First-principles data

1. SrLaAgSe2S in No. 63: r²SCAN + SOC undoped Seebeck coefficient with scattering by density of states (900 K) -810 μV/K
2. Ag3Sc3ZrS8 in No. 166, p-type transport: HSE06 + SOC Seebeck coefficient at 900 K (doping 1e+18 per cm³) 744 μV/K, Seebeck coefficient at 900 K (doping 1e+19 per cm³) 545 μV/K, Seebeck coefficient at 900 K (doping 1e+20 per cm³) 347 μV/K, Seebeck coefficient at 900 K (doping 1e+21 per cm³) 152 μV/K
3. Ba4Se3S in No. 166: r²SCAN+rVV10 and r²SCAN electron Frohlich coupling 2.09, electron polaron binding 52 meV, electron polaron mass 0.66 m_e, hole Frohlich coupling 2.77, hole polaron binding 69 meV, hole polaron mass 1.5 m_e
4. SiP (silicon phosphide) in No. 166, conduction-band electrons: r²SCAN + SOC (remark: The undoped crystal's own electrons and holes change the coefficient by 10 μV/K or more up to 10¹⁸ per cm³ at 600 K and up to 10¹⁹ at 900 K, and the second set's often at heavier doping and lower temperature too. Those values hang on the gap, and on giving electrons and holes the same relaxation time. r2SCAN usually makes a gap too narrow. HSE06 gives these bands a gap of 1.09 eV) Seebeck coefficient at 900 K (doping 1e+18 per cm³) -251 μV/K, Seebeck coefficient at 900 K (doping 1e+19 per cm³) -504 μV/K, Seebeck coefficient at 900 K (doping 1e+20 per cm³) -337 μV/K, Seebeck coefficient at 900 K (doping 1e+21 per cm³) -158 μV/K
5. NdCrS3 in No. 62, T/K = 600: r²SCAN median speed (heat carriers along the worst direction) 2.1 km/s, median lifetime (heat carriers along the worst direction) 6.9 ps
6. Ba2ZnSbAs in No. 11: r²SCAN+rVV10 rms displacement along one axis at 298 K (Ba) 0.123 Å, rms displacement along one axis at 298 K (Zn) 0.123 Å, rms displacement along one axis at 298 K (Sb) 0.117 Å, rms displacement along one axis at 298 K (As) 0.115 Å
7. Na6Be8O11 in P-1, electrons: HSE06 + SOC Seebeck coefficient at 300 K (doping 1e+18 per cm³) -422 μV/K, Seebeck coefficient at 300 K (doping 1e+19 per cm³) -230 μV/K, Seebeck coefficient at 300 K (doping 1e+20 per cm³) -78 μV/K
8. La2MnZrS6 in No. 14, T/K = 600: r²SCAN lattice thermal conductivity 0.94 W/(m K), isotopically pure lattice thermal conductivity 0.94 W/(m K), lattice thermal conductivity in 100 nm grains 0.85 W/(m K), lattice thermal diffusivity 0.52 mm²/s, isochoric heat capacity 1.79 MJ/(m³ K), heat capacity weighted anharmonic linewidth percent of frequency 7.5
9. Sr2PdAuAs2 in P-6m2: PBEsol + SOC plasma energy 3.6 eV, root mean square Fermi speed 0.72 ×10⁶ m/s, coupling weighted logarithmic mean phonon energy 12 meV, coupling weighted root mean square phonon energy 15 meV, lambda times mean square phonon energy 54 meV², phonon energy below which half of lambda lies 11 meV
10. Ce(HCO2)3 (cerium(III) formate) in No. 160: r²SCAN+U and HSE06 elastic constant (C11) 125 GPa, elastic constant (C12) 65.8 GPa, elastic constant (C13) 51.5 GPa, elastic constant (C33) 118 GPa, elastic constant (C44) 28.8 GPa, elastic constant (C14) -8.9 GPa
11. MgCoFe4O8 in No. 160: r²SCAN+U (remark: without LO-TO splitting) top optical phonon 679 cm⁻¹
12. CdSbP in No. 5: r²SCAN and r²SCAN+rVV10 highest polar longitudinal frequency 421 cm-1